ωB97M-V//ωB97X-D3(BJ) predicts that the gas-phase dissociative ionization e⁻ + Sn(SH) → Sn⁺ + SH + 2 e⁻ (remark: not checked against measurements) has a thermochemical threshold at 0 K of 10.01 eV.
CCSD(T)//ωB97X-D3(BJ) gives electron ionization of gaseous CoO with loss of a neutral oxygen atom to leave Co⁺ + 2e⁻ (remark: not checked against measurements; a large triples correction) a thermochemical threshold at 0 K of 11.89 eV.
r2SCAN-D4//ωB97X-D3(BJ) predicts that the gas-phase dissociative ionization e⁻ + SiH2(SiMe3) → SiH2⁺ + SiMe3 + 2 e⁻ (remark: not checked against measurements) has a thermochemical threshold at 0 K of 11.63 eV.
ωB97M-V//ωB97X-D3(BJ) predicts that the process CrF₃(g) + e⁻ → CrF₂(g) + F⁺(g) + 2e⁻ (remark: not checked against measurements) has a thermochemical threshold at 0 K of 22.00 eV.
r2SCAN-D4//ωB97X-D3(BJ) gives the gas-phase ion-pair formation e⁻ + GeH2Cl2 → GeHCl2⁺ + H⁻ + e⁻ (remark: not checked against measurements) a thermochemical threshold at 0 K of 10.87 eV.
ωB97M-V//ωB97X-D3(BJ) predicts that the gas-phase dissociative electron attachment e⁻ + InMe2(NiPr2) → InMe2⁻ + NiPr2 (remark: not checked against measurements) has a thermochemical threshold at 0 K of 1.46 eV.
B2GP-PLYP-D3(BJ)//ωB97X-D3(BJ) gives the gas-phase dissociative electron attachment e⁻ + ZnEt(NMe2) → Zn(NMe2) + C2H5⁻ (remark: not checked against measurements) a thermochemical threshold at 0 K of 3.25 eV.
r2SCAN-D4//ωB97X-D3(BJ) gives dissociative electron ionisation of an isolated AsHF molecule into AsF⁺, atomic hydrogen and 2 outgoing electrons (remark: not checked against measurements) a thermochemical threshold at 0 K of 12.25 eV.
B2GP-PLYP-D3(BJ)//ωB97X-D3(BJ) predicts that the gas-phase dissociative electron attachment e⁻ + SiCl3(NHtBu) → SiCl2(NHtBu) + Cl⁻ (remark: not checked against measurements) has a thermochemical threshold at 0 K of 1.18 eV.
PBE0-D3(BJ)//ωB97X-D3(BJ) gives the gas-phase dissociative ionization e⁻ + BF2(NH2) → BF(NH2)⁺ + F + 2 e⁻ (remark: not checked against measurements) a thermochemical threshold at 0 K of 14.39 eV.
r2SCAN-D4//ωB97X-D3(BJ) gives the process SbOF₂(g) + e⁻ → SbOF(g) + F⁺(g) + 2e⁻ (remark: not checked against measurements) a thermochemical threshold at 0 K of 20.66 eV.
PBE0-D3(BJ)//ωB97X-D3(BJ) predicts that the gas-phase dissociative electron attachment e⁻ + WS2 → WS + S⁻ (remark: not checked against measurements; a ground state's spin is unsure) has a thermochemical threshold at 0 K of 3.31 eV.